Simulation summary

crystal	symmetry	case	method	result
orthorhombic Ta3VIr2	#42	-	PET-OMat-S (machine-learned potential)	enthalpy of formation -0.33 eV per atom
tetragonal Fe2InSi	#123	no spin	HSE06	theoretical energy band gap 0.00 eV